Calculated properties

DD-RSH-CAM gives In on Ta's site in Ta3N5 (space group Cmcm) (on the 8f site with 6 N neighbours at a mean 2.09 Å) (remark: this charge state isn't settled) a distance from the In atom to its nearest neighbour, N (charge +4) of 2.04 Å, a displacement of the In atom from the lattice site (charge +4) of 0.23 Å, a distance from the In atom to its nearest neighbour, N (charge -2) of 2.07 Å and a displacement of the In atom from the lattice site (charge -2) of 0.09 Å.
r2SCAN predicts that indium replacing scandium in ordered Sc$_{0.125}$Al$_{0.875}$N (space group Cm, no. 8) (chemically ordered alloy) (remark: this charge state isn't settled) has a distance from the In atom to its nearest neighbour, N (charge +1) of 2.06 Å and a displacement of the In atom from the lattice site (charge +1) of 0.04 Å.
r2SCAN gives In on Al's site in Al7BN8 (space group Cm) (an ordered alloy, on the 4b site with 4 N neighbours at a mean 1.90 Å) a distance from the In atom to its nearest neighbour, N (charge -2) of 2.13 Å and a displacement of the In atom from the lattice site (charge -2) of 0.22 Å.
HSE06 predicts that In on B's site beside an adatom of H in free-standing monolayer h-BN (remark: such sites, shapes and spins missed their lab check) has a distance from the In atom to its nearest neighbour, N (charge 0) of 2.08 Å, a Bader charge of the In atom (charge 0) of 1.15 e, a distance from the H atom to its nearest neighbour, N (charge 0) of 1.01 Å, a Bader charge of the H atom (charge 0) of 0.44 e, a net spin moment (charge -1) of 0.0 μB and a distance from the In atom to its nearest neighbour, N (charge -1) of 2.25 Å.
r2SCAN predicts that indium replacing silicon in alpha-trisilicon tetranitride (at the 6c position, 4 × N at ⟨d⟩ = 1.74 Å) has a distance from the In atom to its nearest neighbour, N (charge -3) of 2.25 Å and a displacement of the In atom from the lattice site (charge -3) of 2.01 Å.